[r2SCAN+rVV10] fluorinated (110) surface of rutile SnO2 bearing 9.3 F atoms per nm², top Sn atom (originally bonded to 5 O and 1 F) carrying 1 hfac (the surface has 1 F fewer), 1.29 nm² cell (remark: sensitive to the slab's thickness): Sn Bader charge = 2.64 e, total Bader charge on the ligands = -0.67 e, Sn atom outward displacement = 0.23 Å, minimum Sn-surface bond length = 2.10 Å, remaining back-bond count of the Sn atom to the surface = 5
[DFT (r2SCAN)] MgO (space group Fm-3m), Sn(Mg): QTAIM charge of the Sn atom with the defect in the +2 charge state = 2.50 e, QTAIM charge of the Sn atom with the defect in the 0 charge state = 1.35 e
[DFT (r2SCAN)] bixbyite Y2O3, Sn(Y), on the 8a site with 6 O neighbours at a mean 2.28 Å: QTAIM charge of the Sn atom with the defect in the +1 charge state = 2.52 e, QTAIM charge of the Sn atom with the defect in the -1 charge state = 1.39 e, QTAIM charge of the Sn atom with the defect in the -2 charge state = 0.81 e, QTAIM charge of the Sn atom with the defect in the -3 charge state = 0.27 e
[r2SCAN+rVV10] SnF4(001), top Sn atom (originally bonded to 6 F) carrying 2 py (py = pyridine), 1.65 nm² cell (remark: a state may be metastable): Sn Bader charge = 2.71 e, total Bader charge on the ligands = 0.49 e, Sn atom outward displacement = 0.41 Å, minimum Sn-surface bond length = 2.00 Å, remaining back-bond count of the Sn atom to the surface = 4
[r2SCAN+rVV10] alpha-GeSe, Sn(Ge): QTAIM charge of the Sn atom with the defect in the 0 charge state = 0.91 e
[r2SCAN+rVV10] 2H-WSe2, Sn(W): QTAIM charge of the Sn atom with the defect in the +1 charge state = 1.31 e, QTAIM charge of the Sn atom with the defect in the -1 charge state = 1.32 e, QTAIM charge of the Sn atom with the defect in the -2 charge state = 1.36 e
[r2SCAN+rVV10] clean GaN(0001)-2×2 with Ga adatoms, neutral Sn atom on Ga's site, 1.05 nm² cell (remark: the polar slab has an unscreened field): Bader charge of the Sn atom (in the top atomic layer (a site that bears an adatom)) = 1.16 e, Bader charge of the Sn atom (in the top atomic layer (a threefold site)) = 1.20 e, Bader charge of the Sn atom (in the third atomic layer) = 2.04 e, Bader charge of the Sn atom (in the fifth atomic layer) = 2.00 e
[r2SCAN+rVV10] 2H-MoSe2, Sn(Se): QTAIM charge of the Sn atom with the defect in the 0 charge state = 0.42 e, QTAIM charge of the Sn atom with the defect in the -1 charge state = 0.30 e, QTAIM charge of the Sn atom with the defect in the -2 charge state = 0.19 e
[r2SCAN+rVV10] zinc-blende GaSb (space group F-43m), Sn(Sb): QTAIM charge of the Sn atom with the defect in the -1 charge state = -0.05 e
[r2SCAN+rVV10] AlSb (space group F-43m), Sn(Al): QTAIM charge of the Sn atom with the defect in the +1 charge state = 0.41 e
[DFT (r2SCAN)] monoclinic Ga2O3, Sn(Ga), on the 4i site with 6 O neighbours at a mean 2.00 Å: QTAIM charge of the Sn atom with the defect in the +1 charge state = 2.60 e
[DFT (r2SCAN)] zinc-blende BP, Sn(P): QTAIM charge of the Sn atom with the defect in the 0 charge state = 0.77 e, QTAIM charge of the Sn atom with the defect in the -1 charge state = 0.76 e
[DFT (r2SCAN)] diamond (C), Sn(C) (remark: this charge state isn't settled): QTAIM charge of the Sn atom with the defect in the +1 charge state = 1.80 e
[r2SCAN+rVV10] zinc-blende ZnTe, Sn(Te) (remark: this charge state isn't settled): QTAIM charge of the Sn atom with the defect in the 0 charge state = -0.07 e
[DFT (r2SCAN)] YAG (Y3Al5O12) (space group Ia-3d), Sn on Y's site: QTAIM charge of the Sn atom with the defect in the +1 charge state = 2.53 e, QTAIM charge of the Sn atom with the defect in the -1 charge state = 1.44 e
[DFT (r2SCAN)] alpha-Si3N4 (space group P31c), Sn on Si's site, on the 6c site with 4 N neighbours at a mean 1.74 Å: QTAIM charge of the Sn atom with the defect in the 0 charge state = 2.24 e, QTAIM charge of the Sn atom with the defect in the -2 charge state = 1.23 e
[DFT (r2SCAN)] ferroelectric orthorhombic HfO2, Sn(Hf) (remark: this charge state isn't settled): QTAIM charge of the Sn atom with the defect in the +2 charge state = 2.57 e
[DFT (r2SCAN)] ZnInGaO4 (space group R3m), Sn(In): QTAIM charge of the Sn atom with the defect in the +1 charge state = 2.54 e
[DFT (r2SCAN)] t-ZrO2, Sn(Zr) (remark: this charge state isn't settled): QTAIM charge of the Sn atom with the defect in the +2 charge state = 2.58 e
[DFT (r2SCAN)] Cu2O (space group Pn-3m), Sn on Cu's site: QTAIM charge of the Sn atom with the defect in the +1 charge state = 0.91 e, QTAIM charge of the Sn atom with the defect in the 0 charge state = 0.67 e, QTAIM charge of the Sn atom with the defect in the -1 charge state = 0.75 e
[DFT (r2SCAN)] zinc-blende CdS, Sn(S): QTAIM charge of the Sn atom with the defect in the +4 charge state = 1.00 e, QTAIM charge of the Sn atom with the defect in the 0 charge state = -0.12 e, QTAIM charge of the Sn atom with the defect in the -1 charge state = -0.23 e